Computed values

- ScNbNi2Sn2 [I-42d]: HSE06 theoretical least direct gap 0.76 eV, theoretical band gap with spin-orbit coupling 0.76 eV
- Cu2CdGeTeS3 [Cm]: HSE06 theoretical least direct gap 1.26 eV, density 5.04 g/cm³, energy above competing phases 32 meV/atom
- Cd2AuAlSe4 [I-42m]: r²SCAN+rVV10 theoretical least direct gap 0.68 eV
- Zn3Al2Te6 [P1]: HSE06 theoretical least direct gap 2.30 eV, theoretical band gap with spin-orbit coupling 1.99 eV
- SiSe [Pnma]: HSE06 theoretical least direct gap 0.74 eV
- hexagonal Bi2Ge2Te5 [P-3m1]: HSE06 theoretical least direct gap 0.91 eV
- Rb2MgI4 [I4/mmm]: HSE06 theoretical least direct gap 3.87 eV
- Cs3OBr [P63/mmc]: HSE06 theoretical least direct gap 3.01 eV
- Hg2MnBr6 [P-31m]: HSE06 theoretical least direct gap 2.71 eV
- Y3Au3Bi4 [I-43d]: HSE06 theoretical least direct gap 0.89 eV, theoretical band gap with spin-orbit coupling 0.50 eV
- Sr3Ga3SbSi2O14 [P321]: HSE06 theoretical least direct gap 5.65 eV, theoretical band gap with spin-orbit coupling 5.51 eV, density 4.78 g/cm³, energy above competing phases -30 meV/atom
- Ba8SrAu4ReO16 [Pm]: HSE06 theoretical least direct gap 2.28 eV